C12H16Cl2CuN4O8 (space group P-1) was studied in r2SCAN+rVV10 shifted to the HSE06 gap, where its onset of direct absorption at 1 per μm equals 5.22 eV, its computed onset above band gap equals 1.17 eV, its onset of direct absorption at 10 per μm equals 6.13 eV, its direct absorption at 589 nm equals 0.00 per μm and its efficiency of an ideal solar cell 0.5 μm thick by direct absorption equals 0.0 %.

Within r2SCAN shifted to the HSE06 gap, HfPt2O6 (space group P-31m) is found to have an onset of direct absorption at 1 per μm of 3.46 eV, a computed onset above band gap of 0.17 eV, an onset of direct absorption at 10 per μm of 3.63 eV, a direct absorption at 589 nm of 0.00 per μm and an efficiency of an ideal solar cell 0.5 μm thick by direct absorption of 1.4 %.

Within r2SCAN shifted to the HSE06 gap, NaHoS2 (space group R-3m) (remark: 4f levels left out) is found to have an onset of direct absorption at 1 per μm of 4.14 eV, a computed onset above band gap of 0.92 eV, an onset of direct absorption at 10 per μm of 4.19 eV, a direct absorption at 589 nm of 0.00 per μm and an efficiency of an ideal solar cell 0.5 μm thick by direct absorption of 0.0 %.

barium magnesium carbonate (space group R-3) was studied in r2SCAN shifted to the HSE06 gap, where its onset of direct absorption at 1 per μm equals 7.34 eV, its computed onset above band gap equals 1.09 eV, its onset of direct absorption at 10 per μm equals 8.12 eV, its direct absorption at 589 nm equals 0.00 per μm and its efficiency of an ideal solar cell 0.5 μm thick by direct absorption equals 0.0 %.

TbBrCl2 (space group C2/m) was studied in r2SCAN+rVV10 shifted to the HSE06 gap (remark: 4f levels left out), where its onset of direct absorption at 1 per μm equals 5.60 eV, its computed onset above band gap equals 0.29 eV, its onset of direct absorption at 10 per μm equals 5.75 eV, its direct absorption at 589 nm equals 0.00 per μm and its efficiency of an ideal solar cell 0.5 μm thick by direct absorption equals 0.0 %.

PbSrF4 (space group P4/mmm) was studied in r2SCAN shifted to the HSE06 gap + SOC, where its onset of direct absorption at 1 per μm equals 6.08 eV, its computed onset above band gap equals 0.83 eV, its onset of direct absorption at 10 per μm equals 6.12 eV, its direct absorption at 589 nm equals 0.00 per μm and its efficiency of an ideal solar cell 0.5 μm thick by direct absorption equals 0.0 %.

Within r2SCAN+U+rVV10 shifted to the HSE06 gap, CrGe2F6 (space group C2/c) is found to have an onset of direct absorption at 1 per μm of 4.28 eV, a computed onset above band gap of 0.08 eV, an onset of direct absorption at 10 per μm of 6.13 eV, a direct absorption at 589 nm of 0.00 per μm and an efficiency of an ideal solar cell 0.5 μm thick by direct absorption of 0.0 %.

Within r2SCAN shifted to the HSE06 gap, TiCsF5 (space group Immm) is found to have an onset of direct absorption at 1 per μm of 6.93 eV, a computed onset above band gap of 0.48 eV, an onset of direct absorption at 10 per μm of 7.09 eV, a direct absorption at 589 nm of 0.00 per μm and an efficiency of an ideal solar cell 0.5 μm thick by direct absorption of 0.0 %.

Within r2SCAN shifted to the HSE06 gap, PuNa2CsF6 (space group R3) is found to have an onset of direct absorption at 1 per μm of 6.23 eV, a computed onset above band gap of 2.45 eV, an onset of direct absorption at 10 per μm of 6.79 eV, a direct absorption at 589 nm of 0.00 per μm and an efficiency of an ideal solar cell 0.5 μm thick by direct absorption of 0.1 %.

CsYZnBr6 (space group P312) was studied in r2SCAN+rVV10 shifted to the HSE06 gap, where its onset of direct absorption at 1 per μm equals 4.75 eV, its computed onset above band gap equals 0.06 eV, its onset of direct absorption at 10 per μm equals 5.09 eV, its direct absorption at 589 nm equals 0.00 per μm and its efficiency of an ideal solar cell 0.5 μm thick by direct absorption equals 0.0 %.

HfAg2As2O6 (space group C2/m) was studied in r2SCAN shifted to the HSE06 gap, where its onset of direct absorption at 1 per μm equals 3.91 eV, its computed onset above band gap equals 0.87 eV, its onset of direct absorption at 10 per μm equals 4.38 eV, its direct absorption at 589 nm equals 0.00 per μm and its efficiency of an ideal solar cell 0.5 μm thick by direct absorption equals 0.1 %.

Within r2SCAN+U shifted to the HSE06 gap, VBaOF4 (space group Pca21) is found to have an onset of direct absorption at 1 per μm of 3.10 eV, a computed onset above band gap of 0.01 eV, an onset of direct absorption at 10 per μm of 3.14 eV, a direct absorption at 589 nm of 0.00 per μm and an efficiency of an ideal solar cell 0.5 μm thick by direct absorption of 2.6 %.

Within r2SCAN+rVV10 shifted to the HSE06 gap, C13H19Cl2NO (space group P-1) is found to have an onset of direct absorption at 1 per μm of 3.95 eV, a computed onset above band gap of 0.08 eV, an onset of direct absorption at 10 per μm of 4.17 eV, a direct absorption at 589 nm of 0.00 per μm and an efficiency of an ideal solar cell 0.5 μm thick by direct absorption of 0.0 %.

Ni3OF5 (space group P1) was studied in r2SCAN+U shifted to the HSE06 gap, where its onset of direct absorption at 1 per μm equals 2.98 eV, its computed onset above band gap equals 0.17 eV, its onset of direct absorption at 10 per μm equals 3.55 eV, its direct absorption at 589 nm equals 0.00 per μm and its efficiency of an ideal solar cell 0.5 μm thick by direct absorption equals 3.8 %.

δ-cadmium iodate was studied in r2SCAN+rVV10 shifted to the HSE06 gap, where its onset of direct absorption at 1 per μm equals 4.80 eV, its computed onset above band gap equals 0.14 eV, its onset of direct absorption at 10 per μm equals 4.95 eV, its direct absorption at 589 nm equals 0.00 per μm and its efficiency of an ideal solar cell 0.5 μm thick by direct absorption equals 0.0 %.

C12H13N3O4 (space group Cc) was studied in r2SCAN+rVV10 shifted to the HSE06 gap, where its onset of direct absorption at 1 per μm equals 4.04 eV, its computed onset above band gap equals 0.04 eV, its onset of direct absorption at 10 per μm equals 4.56 eV, its direct absorption at 589 nm equals 0.00 per μm and its efficiency of an ideal solar cell 0.5 μm thick by direct absorption equals 0.0 %.

Within r2SCAN shifted to the HSE06 gap, WPr3O6Cl3 (space group P63/m) (remark: 4f levels left out) is found to have an onset of direct absorption at 1 per μm of 4.54 eV, a computed onset above band gap of 0.03 eV, an onset of direct absorption at 10 per μm of 4.92 eV, a direct absorption at 589 nm of 0.00 per μm and an efficiency of an ideal solar cell 0.5 μm thick by direct absorption of 0.0 %.

Within r2SCAN+U shifted to the HSE06 gap, KFeAs2O7 (space group P-1) is found to have an onset of direct absorption at 1 per μm of 4.21 eV, a computed onset above band gap of 0.05 eV, an onset of direct absorption at 10 per μm of 4.38 eV, a direct absorption at 589 nm of 0.00 per μm and an efficiency of an ideal solar cell 0.5 μm thick by direct absorption of 0.0 %.

Within r2SCAN shifted to the HSE06 gap, GaSrS3 (space group P-1) is found to have an onset of direct absorption at 1 per μm of 3.91 eV, a computed onset above band gap of 0.48 eV, an onset of direct absorption at 10 per μm of 4.09 eV, a direct absorption at 589 nm of 0.00 per μm and an efficiency of an ideal solar cell 0.5 μm thick by direct absorption of 0.2 %.

Within r2SCAN shifted to the HSE06 gap, Cs2AlHF4 (space group P4/mmm) is found to have an onset of direct absorption at 1 per μm of 6.32 eV, a computed onset above band gap of 0.75 eV, an onset of direct absorption at 10 per μm of 7.71 eV, a direct absorption at 589 nm of 0.00 per μm and an efficiency of an ideal solar cell 0.5 μm thick by direct absorption of 0.0 %.

Within r2SCAN shifted to the HSE06 gap, MgTi2O10P2 (space group P21/c) is found to have an onset of direct absorption at 1 per μm of 5.19 eV, a computed onset above band gap of 0.12 eV, an onset of direct absorption at 10 per μm of 5.45 eV, a direct absorption at 589 nm of 0.00 per μm and an efficiency of an ideal solar cell 0.5 μm thick by direct absorption of 0.0 %.

sodium orthotitanate (space group P-1) was studied in r2SCAN shifted to the HSE06 gap, where its onset of direct absorption at 1 per μm equals 5.58 eV, its computed onset above band gap equals 0.63 eV, its onset of direct absorption at 10 per μm equals 6.31 eV, its direct absorption at 589 nm equals 0.00 per μm and its efficiency of an ideal solar cell 0.5 μm thick by direct absorption equals 0.0 %.

chekhovichite (Bi2Te4O11) was studied in r2SCAN shifted to the HSE06 gap + SOC, where its onset of direct absorption at 1 per μm equals 3.80 eV, its computed onset above band gap equals 0.02 eV, its onset of direct absorption at 10 per μm equals 4.07 eV, its direct absorption at 589 nm equals 0.00 per μm and its efficiency of an ideal solar cell 0.5 μm thick by direct absorption equals 0.3 %.

Within r2SCAN shifted to the HSE06 gap, copper molybdate (space group P21/c) is found to have an onset of direct absorption at 1 per μm of 3.84 eV, a computed onset above band gap of 0.07 eV, an onset of direct absorption at 10 per μm of 3.99 eV, a direct absorption at 589 nm of 0.00 per μm and an efficiency of an ideal solar cell 0.5 μm thick by direct absorption of 0.2 %.